At the rev-vdW-DF2 level, hydrogen adatom on iodine-precovered molybdenum (110) (5.3 × 10¹⁴ I atoms/cm²) (1.12 nm² cell) shows a net Bader charge of the adsorbate of -0.42 e, an adsorption-induced work function change of 0.06 eV and a top harmonic vibrational frequency of the adsorbed species of 1343 cm^-1.
At the r²SCAN+rVV10 level, Si2H6/GaAs(110), clean surface (coverage 0.74 per nm², intact) (remark: some Bader basins are ill defined) shows a net Bader charge of the adsorbate of 0.00 e.
According to rev-vdW-DF2, Ru/Si-terminated CsCl-type RuSi(110) precovered with 12.3 O per nm², with SiHI2 adsorbed (0.97 nm² cell) (remark: the surface itself rearranges; the layer rearranges into a lower form than its reference; the search may have missed a lower arrangement of the layer; may include a further rebuilding of the surface) has a net Bader charge of the adsorbate of 0.16 e, an adsorption-induced work function change of 0.02 eV and a top harmonic vibrational frequency of the adsorbed species of 2122 cm^-1.
According to rev-vdW-DF2, atomic H adsorbed on Al/Co-terminated CoAl(110) precovered with 6.6 Al(CH3) per nm² (0.91 nm² cell) has a net Bader charge of the adsorbate of -0.38 e, an adsorption-induced work function change of -0.06 eV and a top harmonic vibrational frequency of the adsorbed species of 1110 cm^-1.
According to rev-vdW-DF2, atomic I adsorbed on Ir(111) precovered with 4.8 I per nm² (1.03 nm² cell) has a net Bader charge of the adsorbate of -0.06 e, an adsorption-induced work function change of 0.18 eV and a top harmonic vibrational frequency of the adsorbed species of 120 cm^-1.
According to rev-vdW-DF2, AlH(CH3) adsorbed on Al-terminated Al3Ta(110) precovered with 17.2 F per nm² (1.4 nm² cell) (remark: the surface itself rearranges; the layer rearranges into a lower form than its reference; an adsorbed state may be short-lived; the layer has a lower arrangement that the search missed; may include a further rebuilding of the surface; the layer is metastable) has a net Bader charge of the adsorbate of 0.44 e, an adsorption-induced work function change of -0.42 eV and a top harmonic vibrational frequency of the adsorbed species of 3047 cm^-1.
At the rev-vdW-DF2 level, SiH3SiH2 on O/Ru(10-15) at an O precoverage of 8.9 atoms/nm² (1.35 nm² cell) (remark: the layer rearranges into a higher form than its reference, and a lower one may exist; an adsorbate has partly split; an adsorbed state may be short-lived; the search may have missed a lower arrangement of the layer) shows a net Bader charge of the adsorbate of 0.74 e, an adsorption-induced work function change of -0.59 eV and a top harmonic vibrational frequency of the adsorbed species of 2172 cm^-1.
According to rev-vdW-DF2, MoO2Br2 adsorbed on Si-terminated Mo3Si(110) precovered with 3.7 N(CH3)2 per nm² (1.35 nm² cell) (remark: the layer rearranges into a higher form than its reference, and a lower one may exist; the search may have missed a lower arrangement of the layer) has a net Bader charge of the adsorbate of -2.64 e, an adsorption-induced work function change of 0.66 eV and a top harmonic vibrational frequency of the adsorbed species of 629 cm^-1.